Computed values

[rev-vdW-DF2] LaAgAl4Ge2 (lanthanum silver aluminum germanide) in R-3m, #166, neutral germanium on the aluminum site (Ge_Al) (4-fold site), calculated in a cell of 32 atoms: density of states within about 0.4 eV of the Fermi energy = 0.307 states/eV per atom
[r2SCAN+rVV10] Be2Hf intermetallic in P6/mmm, #191, (11-20) facet, film thickness 7.5 Å: density of states within about 0.2 eV of the Fermi energy = 0.899 states/eV per atom
[r2SCAN+SOC] La4YAu5 intermetallic in P4/mmm, #123 (remark: doubtful: it includes the strain energy of another functional's geometry): E_f = -0.88 eV atom⁻¹
[PBEsol] In4Ga2PAs5 in C2, #5, indium-site lead (Pb_In) (next to 3 As and 1 P), 1 out of 12 (remark: doubtful): ΔE_sub = 1.12 eV
[r²SCAN] PtCo3Rh2Al6 in Amm2 (remark: doubtful: it includes the strain energy of another functional's geometry): formation energy referenced to the Cmmm phases of PtCo5Al6 and PtRh5Al6 = 3.565 meV per atom
[PBEsol] VCo2Ni intermetallic in R-3m, #166, (0001) facet, film thickness 17.9 Å (remark: doubtful): nearest-neighbor distance averaged over all atoms = 2.397 Å, vertical distance between the film's topmost and bottommost nuclei = 15.94 Å, shortest nearest-neighbor distance = 2.356 Å
[LDA (VWN)] zirconium diselenide in P63mc, #186, nanosheet, 2-layer: average electron effective mass = 0.36 m0
[PBEsol] Sc5InN6 (scandium indium nitride) in Pmmm, #47, neutral nitrogen self-interstitial (N_i), pure-element reservoirs, 48-atom supercell: ΔEf = 3.51 eV